Simulation summary

- Ru3Ga2B2 (Cmmm), +2.4% uniaxial strain along [001]: r²SCAN lattice constant a 3.021 Å, lattice constant b 17.67 Å, lattice constant c 2.985 Å, density 9.675 g/cm³, mean distance to the nearest neighbour 2.246 Å, shortest distance from Ru to its first shell of neighbours 2.276 Å
- Ni3Ag2In (C2, #5): PBEsol+DMFT largest lasting moment of a d shell in the paramagnet 0.275 μB, largest instantaneous moment of a d shell 0.994 μB, mass enhancement of the quasiparticles 1.978
- TiZrBi (P4/nmm, #129): HSE06 calculated band gap 0.00 eV
- Nb4Cr (I4/m): PET-OMat-S (machine-learned potential) elastic constant C11 208.5 GPa, elastic constant C12 184.9 GPa, elastic constant C13 145.1 GPa, elastic constant C33 262.0 GPa, elastic constant C44 -6.53 GPa
- La3IrNi2Pb3 (P-62m, #189), -0.75% biaxial strain parallel to (0001): PET-MAD-S 1.6 (machine-learned potential) energy relative to the unstrained cell 0.947 meV/atom, mean in-plane stress, positive in tension -0.882 GPa
- Zr6PdBi2 (P-62m, #189): r2SCAN-L formation energy -0.39 eV per atom
- PbSn2ZnS4 (P2/m, #10): N12 calculated band gap 0.00 eV
- Cu4As6N12O (I-43m, #217), P = 12 GPa: HSE06 largest spin moment on one atom 0.551 μB
- Nb3B4 (Immm, #71), +2% biaxial strain parallel to (100): r²SCAN density of states within about 0.2 eV of the Fermi level 0.297 states/eV per atom, energy relative to the unstrained cell 15.19 meV/atom, mean in-plane stress, positive in tension 11.12 GPa
- Pd2AlPb3 (Fmm2, #42): HSEsol calculated band gap 0.00 eV
- Sc2CF2 (P-3m1, #164): r2SCAN+rVV10 volume 12.2 Å³ per atom
- TaVP2O10 (P4mm, #99), P = 4 GPa: HSE06 volume 11.2 Å³ per atom
- MnFe (R-3m, #166): TM (remark: doubtful) formation energy 0.12 eV per atom
- NaNbWO6 (P-42_1m, #113): PET-MAD-S 1.6 (machine-learned potential) volume 12.4 Å³ per atom
- TiMoGe (Pnma, #62), -1% strain applied along the [010] axis: PET-OMat-S (machine-learned potential) energy relative to the unstrained cell 0.711 meV/atom, uniaxial stress, positive in tension -1.408 GPa
- CoIrNi2Cu2 (C2/m, #12), using the CoIrPt2Cu2 cell parameters: GGA-PBEsol density of states within about 0.2 eV of the Fermi level 1.270 states/eV per atom, spin polarisation near the Fermi level -53.94 %, largest spin moment on one atom 1.877 μB
- C12H16Cl2AuN4O2 (P-1, #2), P = 2 GPa: HSE06+D3(BJ) (remark: doubtful: the average over energy may be far from the value at the Fermi level itself, and can even change the other way) density of states within about 0.4 eV of the Fermi level 0.062 states/eV per atom
- Cs4K2SbP (P-6m2, #187), +1% strain applied along the [0001] axis: r²SCAN energy relative to the unstrained cell 0.221 meV/atom, uniaxial stress, positive in tension 0.181 GPa
- AlAsS2 (P2/c, #13), P = 6 GPa: HSE06 density of states within about 0.2 eV of the Fermi level 0.111 states/eV per atom
- Nb4Ga3 (P6/mmm, #191), +0.5% strain applied along the [1-100] axis: r²SCAN calculated band gap 0.00 eV
- CdSnP2 chalcopyrite, (100)-plane biaxial strain: +2%, cell clamped out of plane: GLLB-SC calculated band gap 0.86 eV; vs observed: unstrained CdSnP2 (chalcopyrite, I-42d): band gap = 1.17 eV (direct, lowest interband transition A)
- BaAl (P-1, #2): GGA-PBEsol density of states within about 0.2 eV of the Fermi level 0.661 states/eV per atom, shear modulus (Hill average) 13.42 GPa, Young's modulus (Hill average) 34.17 GPa, Poisson's ratio (Hill average) 0.273, longitudinal speed of sound in a polycrystal 3.268 km/s, transverse speed of sound in a polycrystal 1.825 km/s
- Rh2ZnAuBi8 (I4/mmm, #139): HSE06 density of states within about 0.4 eV of the Fermi level 0.287 states/eV per atom
- Zr3Ta3Si4 (Amm2, #38): r²SCAN density of states within about 0.2 eV of the Fermi level 0.294 states/eV per atom